r2SCAN+U+rVV10 shifted to the HSE06 gap predicts that TlNiFe2Cl8 (space group Cm) has a theoretical E_onset − Eg of 0.18 eV, a direct absorption edge (α = 10 μm⁻¹) of 3.19 eV, a direct contribution to the absorption coefficient at 589 nm of 0.00 per μm and a maximum theoretical PV efficiency for a 0.5-micrometer-thick absorber (direct absorption only) of 11.5 %.
r2SCAN predicts that V3K5Cl12 (space group No. 189) has a Curie point temperature of 15 K, a MFA critical temperature Tc of 99 K, a Curie–Weiss temperature of 99 K and a magnon bandwidth W of 39 meV.